| Formula | Space group | System | Method | Result |
|---|---|---|---|---|
| RbKAuAs | P2₁/m | - | r2SCAN+rVV10 | formation enthalpy -0.59 eV per atom |
| ThMn₂Al₂ | I4/mmm | - | DFT (r2SCAN) | atomic volume 19.5 Å³/atom |
| Cs₄RbBr₅ | R3̄m | gap: HSE06 | the Bethe-Salpeter equation (on r2SCAN's bands, from HSE06's gap) | optical gap (first bright exciton, based on the HSE06 fundamental gap) 5.08 eV |
| C₄H₁₀O₃Se₃ | P1 | - | r2SCAN+D4 | mass per unit volume 2.32 g/cm3 |